Relaxed structures from a DFT study of interstitial Cu at the threading mixed (a+c) dislocation in ZnO (P63mc)

They can include metastable forms and reference structures, such as a clean host or a free molecule. Learned potentials proposed many of the starting structures, and made any amorphous part.

The defect in the dipole's cell (CuO336Zn336, charge +3), relaxed in r2SCAN:
673
Lattice="19.4025 -19.5811 2.2742 19.1206 19.5811 -3.3933 0 0 10.4225" pbc="T T T"
O 13.87 12.183 -2.162
O 21.912 9.299 -1.962
O 17.123 12.097 -1.966
O 23.574 12.127 -1.984
O 20.369 12.101 -1.91
Zn 28.355 7.515 -1.767
O 18.942 14.907 -1.774
O 22.169 14.925 -1.796
O 15.664 14.971 -1.842
Zn 13.829 10.244 -1.603
Zn 26.734 10.263 -1.614
O 20.897 17.717 -1.574
Zn 15.421 7.332 -1.498
O 17.683 17.721 -1.545
Zn 26.9 4.744 -1.372
Zn 25.165 7.487 -1.434
Zn 17.045 10.189 -1.394
Zn 23.529 10.259 -1.388
Zn 15.499 13.035 -1.374
Zn 25.195 13.064 -1.396
Zn 18.705 7.406 -1.308
Zn 21.96 7.454 -1.287
Zn 20.298 10.219 -1.317
Zn 18.748 13.002 -1.26
Zn 21.984 13.036 -1.266
Zn 23.739 4.687 -1.161
Zn 20.519 4.661 -1.118
Zn 17.333 15.821 -1.1
Zn 20.568 15.826 -1.09
Zn 28.909 2.099 -1.008
Zn 35.768 0.916 -0.925
Zn 32.562 1.245 -0.87
Zn 22.55 1.904 -0.857
Zn 25.742 1.929 -0.924
Zn 30.665 -0.562 -0.75
Zn 19.312 18.625 -0.848
Zn 27.667 -0.823 -0.568
O 32.92 4.774 -0.645
Zn 24.5 -0.882 -0.549
O 8.462 1.947 -0.51
O 11.657 1.892 -0.534
Zn 34.601 3.743 -0.401
O 7.226 4.709 -0.285
Zn 26.552 -3.66 -0.238
Zn 13.015 0.566 -0.225
O 10.555 4.629 -0.122
O 9.034 7.479 -0.078
Zn 3.664 0.928 0.047
Zn 6.858 0.942 0.022
Zn 10.035 0.886 0.003
O 29.88 4.79 0.044
Zn 28.376 -6.466 0.116
O 31.75 -4.441 0.077
Zn 17.026 -3.742 0.131
Zn 29.898 -3.605 0.065
O 10.7 10.323 0.09
O 12.309 7.388 0.184
O 28.269 7.548 0.196
Zn 5.59 3.742 0.251
Zn 8.838 3.721 0.311
O 13.956 4.406 0.352
Zn 7.364 6.543 0.437
O 13.873 10.299 0.386
O 26.668 10.309 0.353
Zn 12.129 3.578 0.516
Zn 31.584 4.042 0.466
O 15.475 7.354 0.497
O 25.126 7.494 0.533
Zn 31.616 -6.427 0.634
O 12.355 -4.713 0.645
O 26.865 4.717 0.592
Zn 10.596 6.467 0.612
Zn 29.943 6.665 0.628
O 17.066 10.223 0.591
O 23.492 10.29 0.584
O 15.519 13.095 0.608
O 25.134 13.125 0.576
Zn 15.581 -6.57 0.677
O 18.723 7.401 0.676
O 21.952 7.451 0.687
O 20.289 10.244 0.66
O 18.737 13.052 0.72
O 21.948 13.087 0.709
O 10.752 -7.476 0.802
O 33.866 -1.745 0.785
O 17.247 4.546 0.767
O 23.74 4.657 0.81
Zn 12.232 9.266 0.828
Zn 28.338 9.402 0.813
O 20.531 4.623 0.864
Zn 13.828 6.32 0.947
O 17.3 15.882 0.879
O 20.524 15.888 0.888
Zn 14.06 -3.898 1.043
Zn 33.439 -3.657 1.037
O 28.989 1.983 0.954
Zn 13.83 12.166 1.05
O 35.765 0.993 1.059
O 32.588 1.316 1.088
O 19.366 1.832 1.141
O 22.574 1.852 1.124
O 25.776 1.875 1.051
Zn 26.778 6.611 1.076
Zn 15.419 9.245 1.098
Zn 25.132 9.358 1.125
O 19.257 18.688 1.128
O 7.603 -7.457 1.188
Zn 12.433 -6.58 1.224
O 9.311 -4.682 1.219
O 30.631 -0.578 1.192
O 16.156 1.717 1.166
Zn 28.494 3.862 1.171
Zn 15.581 3.624 1.349
Zn 17.085 6.463 1.255
Zn 23.584 6.55 1.31
Zn 18.677 9.284 1.264
Zn 21.922 9.326 1.274
Zn 17.106 12.079 1.258
Zn 20.363 12.095 1.322
Zn 23.581 12.131 1.256
Zn 15.624 14.923 1.327
Zn 10.824 -9.329 1.402
O 24.517 -0.944 1.428
O 27.651 -0.884 1.384
Zn 20.355 6.522 1.367
Zn 18.925 14.876 1.44
Zn 22.152 14.905 1.435
O 6.222 -4.631 1.482
O 11.324 -1.95 1.52
O 14.908 -1.385 1.535
O 18.104 -1.016 1.533
O 21.317 -0.955 1.461
Zn 35.542 -0.921 1.485
Zn 18.899 3.727 1.539
Zn 25.361 3.766 1.455
Zn 32.502 -0.655 1.639
Zn 22.158 3.743 1.558
O 34.529 3.861 1.553
Zn 9.259 -6.569 1.71
O 23.316 -3.745 1.737
O 26.559 -3.732 1.743
O 8.175 -1.82 1.667
O 12.962 0.588 1.729
Zn 17.675 17.665 1.673
Zn 20.877 17.682 1.653
Zn 10.96 -3.838 1.776
O 20.113 -3.754 1.829
O 4.981 -1.829 1.768
Zn 24.194 0.969 1.828
Zn 27.433 1.052 1.753
Zn 30.715 1.532 1.809
Zn 17.815 0.91 1.906
Zn 20.983 0.953 1.868
Zn 34.245 1.956 1.874
O 20.135 -14.892 2.046
O 23.359 -14.884 1.962
O 21.899 -6.55 2.004
O 25.147 -6.545 1.978
Zn 29.323 -1.688 2.044
O 3.684 0.965 2.027
O 6.886 0.988 2
O 10.051 0.957 1.975
O 21.899 -12.12 2.107
O 25.148 -12.102 2.079
O 23.567 -9.332 2.082
O 26.832 -9.313 2.136
O 28.424 -6.528 2.104
O 16.954 -3.878 2.089
Zn 7.838 -3.707 2.101
O 29.903 -3.644 2.121
Zn 14.849 0.632 2.092
O 20.338 -9.347 2.193
O 18.69 -6.591 2.206
Zn 4.655 -3.716 2.248
Zn 19.743 -1.856 2.243
Zn 22.924 -1.848 2.164
Zn 26.115 -1.833 2.155
O 5.616 3.783 2.235
O 16.968 -14.842 2.263
O 18.687 -12.099 2.285
Zn 13.043 -1.445 2.335
O 31.391 3.675 2.303
O 8.881 3.783 2.301
Zn 19.865 -18.683 2.377
Zn 24.925 -4.642 2.432
Zn 16.576 -1.969 2.354
Zn 9.829 -0.962 2.352
Zn 6.598 -0.911 2.442
O 7.39 6.581 2.419
O 17.116 -9.326 2.476
Zn 21.733 -4.653 2.489
Zn 28.172 -4.618 2.46
Zn 3.387 -0.93 2.501
O 12.209 3.675 2.519
Zn 21.77 -15.871 2.558
O 15.492 -12.071 2.629
O 15.488 -6.539 2.64
O 31.675 -6.329 2.612
Zn 33.072 4.665 2.6
O 10.638 6.505 2.599
O 29.865 6.553 2.591
Zn 18.586 -15.894 2.689
Zn 23.533 -13.056 2.677
Zn 25.191 -10.243 2.725
Zn 23.524 -7.452 2.651
Zn 26.759 -7.427 2.708
Zn 18.617 -4.695 2.684
Zn 11.735 1.747 2.687
Zn 5.29 1.891 2.716
Zn 8.496 1.883 2.722
Zn 20.323 -13.074 2.777
Zn 21.976 -10.269 2.76
Zn 28.434 -10.234 2.845
Zn 20.343 -7.476 2.773
Zn 2.088 1.858 2.755
O 12.27 9.282 2.823
O 28.271 9.339 2.778
O 13.922 -9.298 2.902
O 13.845 -3.656 2.897
Zn 7.241 4.679 2.941
O 13.878 6.321 2.95
Zn 17.155 -13.044 3.034
Zn 18.779 -10.258 2.955
Zn 30.005 -7.376 2.976
O 33.41 -3.604 3.022
O 26.711 6.534 3.044
O 13.897 12.151 3.049
O 12.318 -12.04 3.111
Zn 17.165 -7.464 3.078
O 28.376 3.721 3.138
Zn 10.537 4.582 3.09
Zn 9.006 7.467 3.141
O 15.462 9.224 3.093
O 25.096 9.322 3.094
O 12.338 -6.493 3.189
Zn 15.503 -4.654 3.191
Zn 31.595 -4.419 3.158
O 17.119 6.422 3.244
O 18.697 9.264 3.246
O 21.915 9.301 3.248
O 17.146 12.075 3.249
O 23.579 12.127 3.227
Zn 15.599 -10.234 3.311
Zn 30.049 4.733 3.267
O 20.351 6.477 3.346
O 23.545 6.5 3.283
Zn 10.645 10.31 3.301
O 20.381 12.094 3.301
O 15.785 14.922 3.327
O 10.739 -9.268 3.367
O 15.642 3.544 3.354
O 25.284 3.704 3.426
Zn 12.241 7.361 3.393
Zn 28.362 7.508 3.437
O 18.99 14.892 3.424
O 22.187 14.923 3.41
Zn 14.002 -12.968 3.481
O 35.48 -0.868 3.459
O 18.905 3.658 3.527
O 22.123 3.673 3.539
Zn 13.843 4.397 3.534
Zn 14.011 -7.459 3.552
O 32.435 -0.634 3.602
Zn 13.836 10.227 3.588
Zn 26.738 10.261 3.596
O 20.907 17.719 3.634
O 9.174 -6.491 3.675
O 10.818 -3.702 3.736
O 27.321 1.033 3.735
Zn 15.421 7.325 3.709
O 17.702 17.719 3.659
Zn 12.416 -10.199 3.769
O 20.933 0.875 3.847
O 24.125 0.893 3.81
O 30.614 1.315 3.785
Zn 26.89 4.763 3.84
Zn 25.163 7.494 3.778
Zn 17.048 10.173 3.814
Zn 23.53 10.261 3.823
Zn 15.52 13.008 3.823
Zn 25.2 13.064 3.814
Zn 12.529 -4.668 3.898
O 17.767 0.836 3.881
O 34.209 2.073 3.856
Zn 18.703 7.401 3.903
Zn 21.955 7.459 3.924
Zn 20.299 10.216 3.892
Zn 18.761 12.996 3.947
Zn 21.99 13.037 3.943
Zn 10.851 -7.439 4.05
Zn 33.855 -1.864 3.971
O 29.1 -1.607 3.999
O 14.764 0.578 4.05
Zn 17.211 4.594 3.978
O 7.751 -3.626 4.071
O 22.858 -1.919 4.145
O 26.042 -1.906 4.144
Zn 20.51 4.665 4.093
Zn 23.72 4.706 4.051
Zn 17.408 15.814 4.099
Zn 20.595 15.827 4.119
O 4.595 -3.649 4.223
O 19.68 -1.933 4.22
Zn 28.902 2.127 4.185
O 16.569 -2.1 4.329
O 12.95 -1.313 4.296
O 9.739 -0.874 4.337
Zn 35.758 0.905 4.283
Zn 32.532 1.275 4.3
Zn 25.692 1.989 4.288
O 19.869 -18.638 4.358
Zn 7.642 -7.447 4.435
O 24.79 -4.72 4.413
O 27.93 -4.723 4.441
O 6.527 -0.839 4.421
Zn 30.65 -0.552 4.43
Zn 16.141 1.856 4.379
Zn 19.339 1.907 4.369
Zn 22.527 1.916 4.355
Zn 19.326 18.627 4.362
O 21.777 -15.833 4.536
Zn 9.339 -4.714 4.468
O 21.632 -4.712 4.461
O 3.328 -0.866 4.478
O 32.965 4.832 4.545
O 23.483 -7.479 4.627
O 18.498 -4.763 4.648
Zn 27.48 -0.662 4.636
O 18.569 -15.84 4.664
O 23.535 -13.026 4.654
O 21.944 -10.262 4.733
O 25.195 -10.231 4.704
O 20.269 -7.498 4.741
O 26.764 -7.445 4.694
Zn 6.212 -4.652 4.722
Zn 21.273 -0.879 4.694
Zn 24.429 -0.862 4.654
O 2.032 1.911 4.732
O 5.246 1.943 4.695
O 8.459 1.945 4.701
O 11.653 1.891 4.677
O 20.297 -13.044 4.75
O 28.473 -10.209 4.834
Zn 11.247 -2.069 4.763
Zn 14.881 -1.299 4.767
Zn 18.081 -0.903 4.76
Zn 34.612 3.764 4.798
O 18.717 -10.254 4.923
Zn 28.974 -3.248 4.894
Zn 8.135 -1.868 4.899
O 7.226 4.708 4.927
O 17.096 -13.007 4.998
O 17.058 -7.505 5.043
O 30.078 -7.336 4.981
Zn 23.213 -3.68 4.977
Zn 26.293 -3.68 5.011
Zn 4.95 -1.863 4.998
Zn 13.011 0.565 4.988
Zn 18.3 -17.734 5.128
O 15.326 -4.762 5.143
Zn 20.084 -3.675 5.067
O 10.553 4.626 5.089
O 9.034 7.48 5.133
Zn 23.397 -14.915 5.197
Zn 21.889 -6.505 5.238
Zn 25.093 -6.519 5.201
Zn 6.855 0.94 5.233
Zn 10.033 0.885 5.214
O 29.853 4.814 5.238
Zn 20.204 -14.93 5.286
Zn 21.933 -12.127 5.347
Zn 25.15 -12.11 5.311
O 15.506 -10.261 5.274
Zn 23.564 -9.32 5.32
O 31.968 -4.511 5.289
Zn 17.012 -3.74 5.343
Zn 3.66 0.925 5.257
O 10.701 10.322 5.296
O 13.893 -13.036 5.442
Zn 20.371 -9.327 5.436
Zn 26.8 -9.309 5.365
Zn 28.335 -6.459 5.365
O 12.307 7.379 5.395
O 28.255 7.558 5.403
Zn 17.084 -14.889 5.512
Zn 18.76 -12.112 5.531
O 13.893 -7.506 5.515
Zn 18.722 -6.54 5.45
Zn 5.591 3.74 5.462
Zn 8.837 3.719 5.523
Zn 31.598 4.207 5.641
O 13.956 4.4 5.563
Zn 7.365 6.541 5.648
O 13.89 10.242 5.585
O 26.664 10.312 5.563
O 12.322 -10.253 5.733
Zn 17.184 -9.337 5.719
Zn 12.127 3.575 5.727
O 15.48 7.334 5.707
O 25.124 7.491 5.746
Zn 31.656 -6.426 5.772
O 26.862 4.711 5.809
Zn 10.593 6.462 5.824
Zn 29.929 6.688 5.832
O 17.069 10.21 5.803
O 23.492 10.289 5.796
O 15.531 13.089 5.821
O 25.135 13.127 5.786
Zn 15.585 -12.116 5.869
Zn 15.577 -6.569 5.887
O 12.354 -4.712 5.856
O 18.725 7.395 5.888
O 21.952 7.448 5.9
O 20.291 10.24 5.872
O 18.746 13.051 5.931
O 21.952 13.086 5.921
O 10.753 -7.477 6.013
Cu 31.201 -3.047 6.042
O 33.894 -1.755 5.979
O 17.249 4.537 5.979
O 23.739 4.655 6.025
Zn 12.225 9.253 6.039
Zn 28.334 9.409 6.025
Zn 14.011 -9.344 6.148
O 20.531 4.62 6.077
O 17.377 15.888 6.084
O 20.552 15.891 6.099
O 29.037 1.963 6.17
Zn 13.827 6.313 6.159
Zn 14.056 -3.892 6.257
Zn 33.697 -3.683 6.291
O 30.812 -1.241 6.303
O 35.75 0.992 6.269
O 32.515 1.277 6.299
O 22.575 1.852 6.336
O 25.786 1.878 6.27
Zn 26.777 6.608 6.29
Zn 15.436 9.212 6.319
Zn 25.132 9.357 6.337
Zn 13.892 12.062 6.269
O 19.275 18.693 6.338
Zn 12.429 -12.091 6.36
O 7.607 -7.458 6.399
Zn 12.432 -6.579 6.434
O 9.314 -4.682 6.43
O 16.156 1.714 6.378
O 19.367 1.829 6.353
Zn 28.497 3.861 6.37
Zn 17.091 6.451 6.47
Zn 23.583 6.549 6.525
Zn 18.683 9.276 6.477
Zn 21.925 9.323 6.486
Zn 17.127 12.061 6.468
Zn 20.371 12.089 6.534
Zn 23.585 12.129 6.467
Zn 10.825 -9.33 6.611
O 24.505 -0.937 6.629
O 27.646 -0.833 6.597
Zn 15.58 3.62 6.562
Zn 20.356 6.518 6.581
Zn 15.797 14.88 6.605
O 6.23 -4.631 6.691
O 11.324 -1.949 6.731
O 14.905 -1.389 6.746
O 18.102 -1.018 6.746
O 21.316 -0.955 6.674
Zn 35.571 -0.924 6.693
Zn 25.357 3.77 6.679
Zn 18.979 14.866 6.667
Zn 22.172 14.901 6.65
O 29.497 -3.537 6.751
Zn 18.901 3.723 6.753
Zn 22.157 3.742 6.774
O 34.513 3.851 6.755
Zn 9.261 -6.569 6.921
O 8.177 -1.818 6.878
Zn 32.564 -0.604 6.892
O 12.961 0.589 6.942
Zn 17.701 17.673 6.898
Zn 20.89 17.684 6.869
Zn 10.96 -3.837 6.987
O 20.109 -3.753 7.043
O 23.31 -3.74 6.956
O 26.538 -3.724 6.984
O 4.986 -1.827 6.977
Zn 24.197 0.975 7.044
Zn 27.448 1.103 7.005
O 18.229 -17.673 7.104
Zn 17.815 0.908 7.12
Zn 20.985 0.953 7.084
Zn 30.784 1.867 7.085
Zn 34.22 1.947 7.061
O 23.36 -14.884 7.174
O 21.898 -6.547 7.215
O 25.14 -6.534 7.185
O 3.683 0.968 7.238
O 6.886 0.99 7.212
O 10.051 0.959 7.186
O 20.139 -14.894 7.258
O 21.902 -12.12 7.32
O 25.15 -12.101 7.291
O 23.57 -9.331 7.297
O 26.835 -9.309 7.35
O 16.951 -3.878 7.302
Zn 7.842 -3.706 7.312
Zn 14.849 0.629 7.302
O 20.342 -9.345 7.405
O 18.692 -6.587 7.417
O 28.421 -6.478 7.357
Zn 22.922 -1.841 7.39
Zn 26.098 -1.808 7.366
Zn 29.198 -1.65 7.411
O 5.615 3.786 7.446
O 16.987 -14.833 7.476
O 18.697 -12.094 7.497
Zn 4.667 -3.715 7.459
Zn 19.742 -1.854 7.459
Zn 13.042 -1.444 7.549
O 8.88 3.786 7.513
O 31.387 3.768 7.47
Zn 19.858 -18.688 7.587
Zn 16.574 -1.968 7.568
Zn 9.831 -0.96 7.563
O 7.389 6.585 7.63
O 17.125 -9.318 7.685
Zn 21.727 -4.651 7.706
Zn 24.908 -4.64 7.678
Zn 3.394 -0.927 7.712
Zn 6.601 -0.909 7.653
O 12.209 3.678 7.732
Zn 21.772 -15.874 7.77
O 15.514 -12.047 7.833
O 31.739 -6.414 7.782
Zn 28.163 -4.581 7.796
Zn 33.106 4.679 7.84
O 10.638 6.51 7.811
O 29.858 6.567 7.797
Zn 18.593 -15.899 7.901
Zn 23.536 -13.057 7.89
Zn 25.194 -10.243 7.939
Zn 23.522 -7.451 7.861
Zn 26.75 -7.424 7.904
O 15.488 -6.538 7.851
Zn 18.613 -4.693 7.897
Zn 11.735 1.749 7.898
Zn 5.29 1.893 7.927
Zn 8.496 1.885 7.934
Zn 20.327 -13.076 7.989
Zn 21.978 -10.27 7.973
Zn 20.343 -7.475 7.984
Zn 2.085 1.861 7.965
O 12.278 9.285 8.034
O 28.268 9.343 7.99
Zn 28.435 -10.235 8.059
O 13.924 -9.295 8.113
O 13.844 -3.656 8.112
Zn 17.164 -13.035 8.246
Zn 18.783 -10.255 8.167
Zn 30.014 -7.377 8.172
Zn 7.24 4.683 8.153
O 13.88 6.324 8.162
O 12.321 -12.034 8.327
Zn 17.167 -7.458 8.289
O 33.608 -3.609 8.269
O 28.391 3.696 8.34
Zn 10.537 4.585 8.302
O 26.714 6.52 8.258
O 15.454 9.238 8.312
O 25.094 9.318 8.305
O 12.337 -6.492 8.4
Zn 15.501 -4.654 8.403
Zn 9.005 7.471 8.353
Zn 15.609 -10.215 8.523
Zn 30.029 4.771 8.511
O 17.118 6.426 8.458
O 23.55 6.486 8.497
O 18.69 9.271 8.459
Zn 10.65 10.306 8.516
O 10.737 -9.265 8.578
O 15.645 3.544 8.567
O 25.305 3.664 8.649
O 20.351 6.476 8.559
Zn 12.244 7.364 8.606
Zn 14.029 -12.918 8.696
Zn 32.178 -4.806 8.669
O 35.508 -0.861 8.666
O 18.91 3.657 8.741
Zn 13.846 4.4 8.746
Zn 14.01 -7.455 8.763
O 32.455 -0.64 8.826
O 22.132 3.665 8.753
O 9.174 -6.489 8.886
O 10.819 -3.7 8.947
Zn 12.415 -10.189 8.98
O 24.148 0.873 9.023
O 27.382 0.927 8.978
O 30.637 1.322 8.957
O 34.215 2.066 9.035
Zn 12.527 -4.669 9.11
O 17.776 0.834 9.095
O 20.948 0.87 9.062
Zn 33.898 -1.839 9.227
Zn 17.215 4.595 9.191
Zn 10.85 -7.437 9.262
O 7.754 -3.625 9.282
O 26.118 -1.906 9.338
O 29.319 -1.907 9.344
O 14.769 0.576 9.26
O 4.605 -3.647 9.434
O 19.702 -1.933 9.434
O 22.905 -1.918 9.366
O 16.579 -2.1 9.542
O 12.955 -1.314 9.509
O 9.743 -0.873 9.548
O 19.864 -18.635 9.568
Zn 7.642 -7.445 9.646
O 6.532 -0.837 9.633
Zn 16.148 1.854 9.59
Zn 19.351 1.902 9.58
O 21.775 -15.83 9.748
Zn 9.341 -4.713 9.681
O 21.691 -4.696 9.679
O 24.944 -4.672 9.654
O 3.337 -0.863 9.689
O 23.508 -7.454 9.838
O 28.316 -4.59 9.788
O 18.564 -15.841 9.876
O 23.537 -13.02 9.867
O 21.952 -10.252 9.946
O 25.204 -10.216 9.917
O 26.788 -7.414 9.889
O 18.522 -4.758 9.862
Zn 6.219 -4.652 9.935
Zn 21.305 -0.887 9.904
O 2.037 1.914 9.942
O 5.25 1.945 9.906
O 20.298 -13.042 9.963
O 28.473 -10.204 10.046
O 20.281 -7.491 9.952
Zn 11.251 -2.068 9.975
Zn 14.888 -1.299 9.981
Zn 18.096 -0.908 9.971
O 18.72 -10.253 10.135
Zn 8.139 -1.867 10.111
O 17.091 -13.012 10.211
O 30.107 -7.358 10.167
Zn 23.305 -3.685 10.18
Zn 4.957 -1.862 10.211
Zn 18.292 -17.735 10.337
O 17.064 -7.503 10.254
Zn 20.12 -3.678 10.276
Zn 23.396 -14.91 10.408
Zn 25.118 -6.494 10.42
O 15.337 -4.762 10.355
Zn 20.201 -14.928 10.498
Zn 25.152 -12.098 10.522
O 15.508 -10.26 10.487
Zn 23.571 -9.303 10.529
Zn 21.901 -6.498 10.452
Zn 21.933 -12.12 10.558
Zn 20.373 -9.322 10.647
Zn 26.807 -9.285 10.576
Zn 17.075 -14.897 10.721
O 13.895 -13.033 10.655
Zn 18.757 -12.113 10.742
O 13.895 -7.504 10.726
Zn 18.729 -6.538 10.663
O 12.322 -10.248 10.943
Zn 17.187 -9.335 10.933
Zn 15.589 -12.112 11.09
Zn 14.012 -9.341 11.361
Zn 12.427 -12.084 11.57
O 18.238 -17.67 12.312
